Within r²SCAN, SrMg₂Au₄Al in R3̄m is found to have a calculated electronic band gap of 0.00 eV.
BiPt₂Te₃ in P3̄m1 was studied in HSE06, where its calculated electronic band gap equals 0.00 eV.
Within r²SCAN, NiCu2Au in I-4m2 is found to have a calculated electronic band gap of 0.00 eV.
Within r²SCAN+U, Sr₃YFe₂O₉ in P3̄m1 is found to have a calculated electronic band gap of 0.00 eV.
Within r²SCAN, Mo₃FeRh₆ in P2₁/m is found to have a calculated electronic band gap of 0.00 eV.
Mg2CdS3 in Fdd2 was studied in HSE06, where its calculated electronic band gap equals 3.57 eV.
ZrCu3Al2 in P6/mmm was studied in r²SCAN, where its calculated electronic band gap equals 0.00 eV.
Within HSE06, Ba₂CdSi₂O₇ in P4̄2₁m is found to have a calculated electronic band gap of 5.05 eV.
Mg₇NiO₈ in P4/mmm was studied in GW (G₀W₀@r²SCAN), where its calculated electronic band gap equals 5.00 eV.
Co2CuGe in I4/mmm was studied in r²SCAN, where its calculated electronic band gap equals 0.00 eV.
Within HSE06, Rb₃NbF₆ in P1̄ is found to have a calculated electronic band gap of 2.40 eV.
wurtzite BeSe in P6₃mc was studied in HSE06, where its calculated electronic band gap equals 4.12 eV. Experimentally, BeSe (F-43m) has a band gap of 4.0 eV.